First-principles data

rhombohedral MnFe5Ni (space group R3m)
functional: PBEsol
remark: doubtful
volume: 10.2 Å³ per atom